| formula | space group | system | theory | remark | a_iso(²⁷Al) [MHz] | ²⁷Al dipolar hyperfine coupling b (A_∥ = a_iso + 2b) [MHz] |
|---|---|---|---|---|---|---|
| wurtzite AlN | P63mc | K on Al's site, charge +1, spin 3/2, about C3v symmetry, nucleus: Al with 4 N at 1.86 to 1.91 Å, 1.91 Å from the atom with the most spin, mean of 3 alike | r2SCAN on HSE06 geometries | a state with opposed spins is lower; the ground state is unsure; the isotropic part lacks core polarization | -7.61 | 0.19 |